With binary-encounter-Bethe (BEB) theory on G0W0 levels//ωB97X-D3(BJ), we obtain for gaseous PCl2(hmds) (name: (bis(trimethylsilyl)amino)dichlorophosphine) (remark: not checked against measurements) an energy of the electron-impact ionisation cross-section maximum of 68 eV. With HISS, we obtain for Os substituting for Sn in tetragonal rutile SnO2 (total spin moment of 2 μB in the +2 charge state and 3 μB in the +1 charge state, with a metastable structure in the +2 charge state) (remark: such values missed their lab check) a photoluminescence linewidth at 0 K for recombination of a conduction-band electron with the defect in charge state +2 of 0.56 eV.